First-principles data

With HSE06, we obtain for the (001) surface of Sr2P (Fd-3m) (6.2 Å film) a density of electronic states g(E) within roughly 0.2 eV on either side of the Fermi level of 0.757 states/eV per atom.
With r²SCAN+rVV10, we obtain for the (10-10) surface plane of Sc-Zn-Al compound Sc2ZnAl3 (P6_3/mmc, hexagonal) (4.6 Å film) a surface formation energy of 1.5 J m⁻².